Computed values

Task: estimate the r2SCAN+rVV10 result for Li$_2$MgBr$_4$ in I$\bar{4}$2m, #121.
Answer: density ρ 3.09 g/cc, E$_{compound}$ − E$_{competing}$ phases 56 meV/atom and cohesive energy 3.24 eV atom⁻¹

Task: estimate the DFT-r2SCAN result for KCo4Se4 in Cmmm.
Answer: density ρ 4.75 g/cc, cohesive energy 3.77 eV atom⁻¹ and density of states at the Fermi level 0.44 per eV per atom